Computed values

polar orthorhombic (Pca21) HfO2 with Ba on 3.12% of the cation sites and compensating vacancies on 1.56% of the O sites, clamped to the polar phase's (001) plane at 0% biaxial strain, in its own lowest orientation, one quasi-random Hf31BaO63 cell / DFT-PBEsol (remark: not checked against measurements) / calculated energy gap (counting any defect levels): 3.93 eV
gas-phase dissociation HfCp2Cl → HfCp2 + Cl / ωB97M-V//ωB97X-D3(BJ) (remark: not checked against measurements; a ground state's spin is unsure) / 0 K bond dissociation energy: 5.51 eV
beta-yttrium trifluoride, Sn incorporated on the Y sublattice (Sn_Y) / hybrid DFT (HSE06) (remark: this method missed its lab check) / highest stable charge state: 1 e
bare Ru(0001) slab, C atom (bonded to H, 2 C and Pt; one of 2 alike) of intact adsorbed Pt(MeCp)Me3, surface concentration Γ = 0.99 nm⁻² / r²SCAN ΔSCF on r²SCAN+rVV10 geometries (remark: not checked against measurements; partly dissociated, with a bond stretched by over 18%; at best metastable, as a reacted form is lower) / core-level C 1s binding-energy shift (relative to C bonded to H, 2 C and Pt in gaseous Pt(MeCp)Me3, 1.41, 1.43 and 2.33 Å from its heavy neighbours, after adding the adsorbate-free surface's work function): -0.93 eV / initial-state part of the C 1s shift (relative to C bonded to H, 2 C and Pt in gaseous Pt(MeCp)Me3, 1.41, 1.43 and 2.33 Å from its heavy neighbours, after adding the adsorbate-free surface's work function): 1.48 eV / final-state (screening) part of the C 1s shift (relative to C bonded to H, 2 C and Pt in gaseous Pt(MeCp)Me3, 1.41, 1.43 and 2.33 Å from its heavy neighbours, after adding the adsorbate-free surface's work function): -2.41 eV
Mo(110)-(2×1)-O (θ = 1/2, 3-fold hollow sites), Cl atom (in Cl4Ta; bonded to Ta, and to Mo of the surface) of reacted TaCl5 (split into Cl4Ta (on Mo and O) and Cl (on Mo)), surface concentration Γ = 0.89 nm⁻² / r²SCAN ΔSCF on r²SCAN+rVV10 geometries (remark: not checked against measurements; other products may be lower) / Cl 2p3/2 CLS w.r.t. site-averaged Ta-bound Cl in TaCl5(g) (adsorbate-free surface WF added): -1.93 eV / initial-state part of the Cl 2p3/2 shift (relative to Cl bonded to Ta in gaseous TaCl5, the mean over its unlike such atoms, after adding the adsorbate-free surface's work function): 0.38 eV / final-state (screening) part of the Cl 2p3/2 shift (relative to Cl bonded to Ta in gaseous TaCl5, the mean over its unlike such atoms, after adding the adsorbate-free surface's work function): -2.31 eV
a-In-Zn-O (In:Zn = 1:5) containing an H_i defect, number of atoms: 150, sample index: 4 / r²SCAN + transition-state theory (remark: a learned potential made the glass; the activation energy is too high, to judge by measurements) / activation energy for defect diffusion (charge +1, 100–400 °C): 0.97 eV / log10 of the pre-exponential factor of the diffusion coefficient in cm²/s, q = +1, from 100 to 400 °C: -3.1
Sb_S in free-standing monolayer 2H-WS2 / rev-vdW-DF2 (remark: not checked against measurements) / formation enthalpy of the neutral defect relative to solid Sb and α-S: 2.75 eV
hexagonal Al5W [P6322, hexagonal], antisite W on the Al sublattice (W_Al), Wyckoff multiplicity 2, site symmetry 3.2, lowest such configuration found / r²SCAN + dilute-defect thermodynamics with r²SCAN vibrations (remark: not checked against measurements) / base-10 logarithm of the equilibrium number of defects per lattice site at 400 °C in the stoichiometric compound: -12.3 / log10 of the equilibrium defect site fraction (per lattice site) at 400 °C, 0.2 at.% Al excess: -20.4 / log10 of the equilibrium defect site fraction (per lattice site) at 400 °C, 0.2 at.% W excess: -2.7
atomic O adsorbed on Al-terminated RuAl(100) precovered with 20.5 O per nm², A = 1.07 nm² / rev-vdW-DF2 (remark: the surface itself rearranges; an adsorbed state may be short-lived; the layer has a lower arrangement that the search missed; may include a further rebuilding of the surface) / d_min(O–Al), adsorbate O to surface Al: 1.87 Å / d_min(O–Ru), adsorbate O to surface Ru: 2.07 Å
cleavage of the Ga(GeH3)Cl–Cl bond in gas-phase Ga(GeH3)Cl2 / CCSD(T)//ωB97X-D3(BJ) (remark: not checked against measurements) / 0 K bond dissociation energy: 4.27 eV
α-quartz silicon dioxide, Pt incorporated on the Si sublattice (Pt_Si), total spin moment of 1 μB in the -3 charge state and 0 μB in the -4 charge state / hybrid DFT (HSE06) (remark: one charge is never the lowest (negative U); an unsure charge correction; such energies were too low in their lab check) / vertical photoionisation energy for electron release from charge state -4: 2.07 eV / vertical emission energy for recombination of a valence band hole with the defect in charge state -4: 5.75 eV
additional N atom in a-Ru50Ta50, ensemble average over cells, tunneling effects ignored / r²SCAN + harmonic transition-state theory (remark: not checked against measurements; for H in metallic glasses such barriers are mostly above the measured ones; a learned potential made the glass; may be off by several orders of magnitude) / log10 of the diffusion coefficient in m²/s at 25 °C: -36.9 / log10 of the diffusion coefficient in m²/s at 100 °C: -30.8 / log10 of the diffusion coefficient in m²/s at 400 °C: -20.0